Calculated properties

Crystal  Symmetry  Case  Functional  Mean Ge–neighbor distance (4 nearest neighbors) [angstrom]
ordered Si₀.₅Ge₀.₅  #51  4/4 superlattice  DFT (PBE)  2.458